First-principles data

We ran r²SCAN on tetragonal perovskite RbCaF3 and found that its heat of formation is -3.7 eV/atom.
We ran r2SCAN+rVV10 on Ag2VO4 [I-42m] and found that its minimum plasma frequency over polarization directions is 1.80 eV, its solar absorptance α_s (flat surface) is 77 %, its quasi-static Q_LSPR (−ε_1/ε_2) at 633 nm is 0.00, its reflectance at 633 nm is 15 % and its polarised reflectance contrast ΔR at 633 nm is 7 points.
When Th2Au [I4/mcm, No. 140] is calculated with r²SCAN, the heat of formation is -0.5 eV/atom.
When ScRhCu3Zn [R3m, No. 160] is calculated with anisotropic Eliashberg theory in PBEsol, the critical temperature within the anisotropic Migdal–Eliashberg formalism is 0.4 K.